DFT results

Compound  Symmetry  Case  Method  Result  lab value
C4 Cr1 Sc2 Ti1  Immm  nonmagnetic calculation  r2SCAN  shear modulus of elasticity 141 GPa; Young's modulus E 345 GPa  -
aluminum phosphate (AlPO₄)  Cc  -  r²SCAN0  calculated E_gap 8.72 eV  AlPO4 (phase not stated): optical gap = 8.1 eV